DFT results

Compound; Space group; Method; Remark; Result
rhombohedral Zn2InGa3O8; R-3m, #166; G0W0+BSE; -; BSE refractive index at 589 nm 2.008
rhombohedral RuPt; R-3m, #166; PET-OMat-S (machine-learned potential); without LO-TO splitting; highest optical phonon frequency at Γ 250 cm^-1
orthorhombic Sc2ZrAgCu2Al3; Amm2, #38; PET-OMat-S (machine-learned potential); -; wavenumber of the lowest-lying optical phonon at the Brillouin zone centre (negative if imaginary) 114.9 cm^-1
monoclinic Ag2NaInBr4; P2/m, #10; rev-vdW-DF2; doubtful: it includes the strain energy of another functional's geometry; E_form -0.95 eV per atom